Computed values

According to r2SCAN meta-GGA, Mg2SiS4 (space group Pna21) has a magnetic moment per atom of 0.00 μB per atom.
According to HSE06 hybrid DFT, triclinic GaAl3Te6 (space group No. 1) has a calculated bandgap energy of 1.73 eV.
At the DFT (PBE) level, cubic ScNi3B (space group No. 221) shows a ρ of 6.41 g/cm^3, a ΔE vs. competing phases of 97 meV per atom, a cohesive energy per atom of 5.36 eV/atom and a total DOS at the Fermi energy of 0.78 per eV per atom.
At the HSE06 hybrid DFT level, monoclinic AgRuF7 (space group No. 15) shows an electronic band gap at the HSE06 level of 2.72 eV.